Computed values

## Ca$_5$SrTe$_6$ [C2/m], at 600 K
r²SCAN+rVV10 results
phonon frequency below which 50% of the heat is carried for a grain size of 100 nm: 57 cm^-1
phonon frequency below which 90% of the heat is carried for a grain size of 100 nm: 93 cm^-1

## Sr3(BO3)P [P63/mmc], at 600 K
r2SCAN results
phonon frequency below which 50% of the heat is carried for a grain size of 100 nm: 60 cm^-1
phonon frequency below which 90% of the heat is carried for a grain size of 100 nm: 196 cm^-1

## NbFeTe$_3$ [P2$_1$/m], at 600 K
r²SCAN+rVV10 results
phonon frequency below which 50% of the heat is carried for a grain size of 100 nm: 46 cm^-1
phonon frequency below which 90% of the heat is carried for a grain size of 100 nm: 84 cm^-1

## Mg31ZnO32 [Pm-3m], at 600 K
r2SCAN results
phonon frequency below which 50% of the heat is carried for a grain size of 100 nm: 219 cm^-1
phonon frequency below which 90% of the heat is carried for a grain size of 100 nm: 451 cm^-1

## Ga$_2$MgTe$_4$ [I$\bar{4}$], at 300 K
r²SCAN+rVV10 results
phonon frequency below which 50% of the heat is carried for a grain size of 100 nm: 38 cm^-1
phonon frequency below which 90% of the heat is carried for a grain size of 100 nm: 76 cm^-1

## PtCa$_6$O$_8$ [Fm$\bar{3}$m], at 600 K
r2SCAN results
phonon frequency below which 50% of the heat is carried for a grain size of 100 nm: 96 cm^-1
phonon frequency below which 90% of the heat is carried for a grain size of 100 nm: 274 cm^-1

## SrSiN2 [P21/c], at 600 K
r2SCAN results
phonon frequency below which 50% of the heat is carried for a grain size of 100 nm: 151 cm^-1
phonon frequency below which 90% of the heat is carried for a grain size of 100 nm: 719 cm^-1

## In$_3$TlNa$_4$O$_8$ [R$\bar{3}$m], at 300 K
r2SCAN results
phonon frequency below which 50% of the heat is carried for a grain size of 100 nm: 83 cm^-1
phonon frequency below which 90% of the heat is carried for a grain size of 100 nm: 221 cm^-1

## hexagonal AmI$_3$, at 300 K
r²SCAN+rVV10 results
phonon frequency below which 50% of the heat is carried for a grain size of 100 nm: 18 cm^-1
phonon frequency below which 90% of the heat is carried for a grain size of 100 nm: 43 cm^-1

## NaErS$_2$O$_8$ [P2$_1$/m], at 300 K
r2SCAN results
phonon frequency below which 50% of the heat is carried for a grain size of 100 nm: 60 cm^-1
phonon frequency below which 90% of the heat is carried for a grain size of 100 nm: 249 cm^-1

## MnHfBr6 [P-31c], at 300 K
r²SCAN+U+rVV10 results
phonon frequency below which 50% of the heat is carried for a grain size of 100 nm: 30 cm^-1
phonon frequency below which 90% of the heat is carried for a grain size of 100 nm: 61 cm^-1

## kappa-Ga$_2$O$_3$, at 300 K
r2SCAN results
phonon frequency below which 50% of the heat is carried for a grain size of 100 nm: 67 cm^-1
phonon frequency below which 90% of the heat is carried for a grain size of 100 nm: 257 cm^-1